DFT results

| Compound | System | Method | Remark | ⁷⁵As isotropic hfcc [MHz] | ⁷⁵As anisotropic hyperfine constant b (A∥ = a + 2b) [MHz] |
|---|---|---|---|---|---|
| zinc-blende AsGa | arsenic vacancy next to antisite gallium on the arsenic sublattice (V_As–Ga_As), charge +2, spin 1/2, about Cs symmetry, nucleus: As with 4 Ga at 2.44 to 2.47 Å, 3.99 Å from the atom with the most spin, mean of 2 alike | HSE06 hybrid DFT | probably depends on the cell's size; the isotropic part lacks core polarization; in a test radical the isotropic part was over 25% off the all-electron value | 45.6 | 26.7 |